DFT results

When a Zn atom (bonded to 5 O; 1.97 Å from the defect) at an O vacancy holding one H (charge +1; as H on metal; the missing O was bonded to 1 In and 3 Zn; nearest metals In at 1.9 Å, Zn at 2.0 Å, Zn at 2.0 Å, Zn at 2.3 Å and Zn at 3.4 Å) in amorphous In-Zn-O with In:Zn = 1:3 is calculated with DFT-r2SCAN (remark: such values missed their lab check; a learned potential made the glass; includes a lasting rearrangement of the glass), the ⁶⁷Zn NQCC (C_Q) is 16.0 MHz and the asymmetry parameter of the nuclear quadrupole interaction is 0.58.
When a Zn atom (bonded to 4 O at 1.95 to 2.01 Å) in amorphous-phase InGaZnO4 (pristine structure from quench run 7) is calculated with DFT-r2SCAN (remark: such values missed their lab check; a learned potential made the glass), the ⁶⁷Zn NQCC (C_Q) is 20.6 MHz and the asymmetry parameter of the nuclear quadrupole interaction is 0.63.
When a Zn atom (bonded to 4 O; 3.87 Å from the defect) at interstitial H (charge -1; as H on metal; nearest metals Ga at 1.7 Å, Zn at 2.0 Å, Zn at 2.4 Å, Zn at 2.8 Å and Zn at 3.2 Å) in amorphous 2:1:3 indium-gallium-zinc oxide is calculated with HSE06 on r2SCAN geometries (remark: such values missed their lab check; a learned potential made the glass; usually not the lowest form at this charge), the ⁶⁷Zn NQCC (C_Q) is -16.5 MHz.
We ran r2SCAN with semicore states on a Zn atom (bonded to 4 O at 1.92 to 2.05 Å) in amorphous 1:3:6 indium-gallium-zinc oxide (pristine structure from quench run 2) (remark: such values missed their lab check; a learned potential made the glass) and found that its ⁶⁷Zn NQCC (C_Q) is 17.0 MHz.
When a Zn atom (bonded to 5 O; 3.27 Å from the defect) at an O vacancy holding one H (charge -1; as H on metal; the missing O was bonded to 2 Ga and 1 Zn; nearest metals In at 1.8 Å, Zn at 2.1 Å, Ga at 2.7 Å, In at 3.0 Å and Ga at 3.1 Å) in amorphous 1:1:2 indium-gallium-zinc oxide is calculated with DFT-r2SCAN (remark: such values missed their lab check; a learned potential made the glass; it may ionize in a larger cell; metals trap two of the electrons, and in HSE06 such forms are almost never as stable as charge +1), the ⁶⁷Zn NQCC (C_Q) is -22.5 MHz and the asymmetry parameter of the nuclear quadrupole interaction is 0.40.
We ran DFT-r2SCAN on a Zn atom (neighbours O at 1.92, 1.99, 2.06 and 2.16 Å; nearest metal Ga at 2.88 Å; 2.24 Å from the defect) at an O vacancy (charge +2; the missing O was bonded to 1 Ga and 3 Zn; nearest metals Zn at 2.2 Å, Zn at 2.4 Å, Ga at 2.4 Å, Zn at 2.6 Å and Ga at 3.1 Å) in amorphous 1:1:4 indium-gallium-zinc oxide (remark: such values missed their lab check; a learned potential made the glass) and found that its ⁶⁷Zn NQCC (C_Q) is 49.9 MHz and its asymmetry parameter of the nuclear quadrupole interaction is 0.44.